Simulation summary

compound, symmetry, case, functional, remark, result
"slab of GaN(0001) passivated with NH2 on ¾ of its uppermost Ga atoms and NH3 on the remaining ¼, after one-for-one replacement of NH2 by Br to a coverage of 8.6 Br/nm²", -, 1.05 nm² cell, r²SCAN+rVV10, "a rebuilt layer, which a real surface needn't reach; the polar slab has an unscreened field", mean Bader charge (added Br bonded to 1 Ga) -0.54 e; mean Br-Ga bond length (added Br bonded to 1 Ga) 2.329 Å
"heavily zinc-doped BAs (F-43m, 2.3×10²¹ dopant atoms/cm³ on 6.25% of the boron sites)", -, "periodic array of neutral dopants, at the undoped r2SCAN lattice, no spin-orbit coupling", LAK on r²SCAN geometries, the same calculation in HSE06 missed its lab check, calculated change in the band gap on doping (between the host-like band edges) -0.272 eV
TaC, Fm-3m, "free-standing 0.22 nm thick (100) film, 1 atomic layer", r2SCAN, "not checked against measurements; magnetic here, unlike the bulk, perhaps spuriously", excess energy over the bulk crystal (0 K) 1.513 eV/atom; excess energy per nominal surface area (0 K) 2.43 J/m²
alpha-Al2O3, R-3c, "In on Al's site, in its lowest form at each charge", HSE06, the supercell may bias an open shell's anisotropy; not checked against measurements, "change in formation energy at a hydrostatic volume change of -1.5% (charge +1, Fermi level at the valence band top) 273 meV; change in formation energy at a hydrostatic volume change of +1.5% (charge +1, Fermi level at the valence band top) -266 meV; change in formation energy at -2% biaxial strain in the (001) plane (charge +1, Fermi level at the valence band top) 718 meV; change in formation energy at +2% biaxial strain in the (001) plane (charge +1, Fermi level at the valence band top) -494 meV; change in formation energy at -1% strain under uniaxial stress along [100] in the most favourable orientation (charge +1, Fermi level at the valence band top) 120 meV; change in formation energy at +1% strain under uniaxial stress along [100] in the most favourable orientation (charge +1, Fermi level at the valence band top) -103 meV"
ligand substitution in aqueous medium ([Hf(OH)4(H2O)2] + C4H6O4 ⇄ [Hf(C4H4O4)(OH)2(H2O)2] + 2 H2O), -, "ligand, in any protonation state: succinate", ωB97M-V/C-PCM//B3LYP-D4 with no outer waters, "not checked against measurements, and ωB97M-V/SMD's mean absolute error on binding constants is 9.3 log units", log10 of the equilibrium constant at 25 °C 6.2
Ta(NH2)2I3 + NH3 → Ta(NH2)3I2 + HI (gas-phase protonolysis), -, -, PW6B95-D3(BJ)//ωB97X-D3(BJ), the same calculation in ωB97M-V missed its lab check on transition metals' reaction enthalpies, reaction enthalpy at 298 K 46.3 kJ/mol
ZnGaInO4, P2/m, "gallium vacancy next to a zinc antisite on the gallium site, with its cations ordered, net spin 0 μB at charge -2 and 1 μB at charge -3, in a metastable form at charge -2", HSE06, "one charge is never the lowest (negative U); may be a broken-symmetry spin state; the pair isn't bound at some charges; the carrier's state changes on the way, so the curve is extrapolated; the carrier changes its orbital on the way; such barriers missed their lab check, and real ones can be far lower", Marcus capture barrier (electron capture at charge -2) 0.07 eV
EtSH adsorbed on bare Ag(111), -, "coverage 0.87 per nm², intact", r²SCAN+rVV10, -, deformation energy of the surface 0.02 eV; deformation energy of the adsorbate 0.03 eV; interaction energy of the deformed adsorbate and surface -0.77 eV; nonlocal dispersion term of the adsorption energy -0.33 eV
the gas-phase protolysis Sn(CH3)4 + HCl → Sn(CH3)3Cl + CH4, -, -, PW6B95-D3(BJ)//ωB97X-D3(BJ), the same calculation in ωB97M-V missed its lab check on activation energies, "activation enthalpy at 298 K (from separated reactants, singlet path) 80.2 kJ/mol"
bare Pt(111), -, "ordered monolayer of the amine C18H39N (R-NH2 → RNH2*, R = octadecyl), 4.28 molecules per nm², 2 per cell", rev-vdW-DF2, this kind of calculation missed its lab check; such changes were mostly too negative, change in work function on coating -3.42 eV
zirconium diffusion along the (10-11)[1-210] symmetric tilt grain boundary in hexagonal close-packed ruthenium, -, -, r2SCAN, this method missed its lab check, "activation energy including any defect formation (along [1-210]) 3.71 eV; activation energy including any defect formation (along [10-1-2]) 4.58 eV; activation energy in the easiest direction minus the bulk's -1.04 eV; activation energy in the easiest direction minus the bulk's, plus the segregation energy -1.63 eV"
isolated Fe adatom on the bare RuO2(110) surface, -, unreacted with the surface, PBEsol, the same calculation in r2SCAN+rVV10 missed its lab check; the slab's magnetism may be an artefact, binding energy against the free atom (positive if bound) 4.30 eV
cyclo[C(CH3)(SiH3)CHCHCHCH](ads) → MeCp(ads) + SiH3(ads) on HfSi(210) with Si termination (b < c < a setting), -, -, rev-vdW-DF2, this method missed its lab check, activation barrier from the adsorbed reactant 0.39 eV; energy of the transition state relative to the gas-phase reactant -1.60 eV
Ni2Si, Pnma, "Co2Si-type structure, axes b < a < c, in tension along [001], other stresses relaxed", r2SCAN, -, distance between the Ni-Si neighbours that the load stretches most (at 12.5% tensile strain) 2.851 Å; distance between the Ni-Si neighbours that the load stretches most (at 15% tensile strain) 2.951 Å; distance between the Ni-Si neighbours that the load stretches most (at 17.5% tensile strain) 3.033 Å; distance between the Ni-Si neighbours that the load stretches most (at 18.3% tensile strain) 3.070 Å; distance between the Ni-Si neighbours that the load stretches most (at 18.8% tensile strain) 3.062 Å; distance between the Ni-Si neighbours that the load stretches most (at 19.1% tensile strain) 3.052 Å
an extra Sn atom in amorphous Ta2O5, -, "charge +3, Fermi level at mid-gap, mean over cells' lowest sites", PBEsol on r²SCAN geometries, not checked against measurements; a learned potential made the glass; the glass settled further in some cells, solution energy (against bulk Sn) -0.24 eV; solution energy (against a free Sn atom) -3.80 eV
homogeneous gas-phase abstraction Rh(η5-C5H4Et)(CO)2 + OH → Rh(cyclo[C(CH2CH2)CHCHCHCH])(CO)2 + H2O, -, -, PBE0-D3(BJ)//ωB97X-D3(BJ), the same calculation in ωB97M-V missed its lab check on transition metals' reaction enthalpies, reaction enthalpy at 298 K -69.0 kJ/mol